{"compound": "ScSb/GaN(0001̄)", "method": "r²SCAN", "areal energy density of the interface [J m-2]": 0.39}
{"compound": "Ru/3C-SiC(001)", "method": "r²SCAN", "areal energy density of the interface [J m-2]": 2.06}
{"compound": "Y₅Sn₃/6H-SiC(0001̄)", "method": "r²SCAN", "areal energy density of the interface [J m-2]": 1.55}
{"compound": "Be/In₂AsP(001)", "method": "r²SCAN", "areal energy density of the interface [J m-2]": 1.44}